Formula  Symmetry  Theory  Result
orthorhombic GaSiY<sub>2</sub>  Amm2  DFT-r2SCAN  density of states at the Fermi level 0.33 per eV per atom
orthorhombic Cu<sub>3</sub>FeO<sub>6</sub>  Cmmm  r2SCAN+U  conduction-band effective mass 1.30 m_0
Hf3NiRh2Ga2Al  Amm2  DFT-r2SCAN  average Bader volume per Hf atom 13.6 Å³; average Bader volume per Ni atom 18.0 Å³; average Bader volume per Rh atom 22.7 Å³; average Bader volume per Ga atom 16.1 Å³; average Bader volume per Al atom 9.5 Å³
tetragonal Al<sub>3</sub>AuGa<sub>4</sub>Sr<sub>2</sub>  P-4m2  DFT-r2SCAN  occupation n_5d per Au atom 9.6; normalized first moment of the occupied Au 5d projected density of states about E<sub>F</sub> -4.92 eV; occupation n_4s per Ga atom 1.2; normalized first moment of the occupied Ga 4s projected density of states about E<sub>F</sub> -6.58 eV; occupation n_4p per Ga atom 2.5; normalized first moment of the occupied Ga 4p projected density of states about E<sub>F</sub> -2.94 eV